Calculated properties

compound & symmetry & case & theory & result \\
\hline
cubic Zr$_3$Ni$_3$Sb$_4$ & I$\bar{4}$3d, #220 & without spin polarization & r2SCAN & calculated E$_g$ (direct) 0.76 eV \\
tetragonal Cr$_8$Rh & I4/mmm, #139 & - & r2SCAN & ρ$_{calc}$ 7.25 g/cm^3; decomposition energy (negative if stable) 54 meV per atom; cohesive energy E$_c$ 3.68 eV/atom; density of states at the Fermi level 0.64 per eV per atom \\